Calculated properties

When Sc₆FeAs₂ in P-62m is calculated with r2SCAN meta-GGA, the atomic volume is 20.0 A^3/atom.
We ran HSE06 hybrid DFT on RbLiMgS₂ in I-4m2 and found that its calculated band-gap energy is 4.23 eV.